First-principles data

Q: What does r2SCAN give for OsNiTa (P6_3/mmc)?
A: The calculated bandgap energy is 0.00 eV.

Task: estimate the r2SCAN, from the optical spectrum result for NiMgGe (Pnma).
Answer: plasma frequency ωp of the free electrons 4.61 eV